- O at the asymmetric 61.9° grain boundary (1 -5 5)/(-7 -1 1) (Σ17) in bcc Mo, lowest-energy configuration from the search, coverage 1.41 nm⁻²: DFT-PBEsol (remark: not checked against measurements; the solute changed the boundary's structure) E_seg relative to the most stable site in bulk Mo, averaged per solute atom (negative if bound) -2.57 eV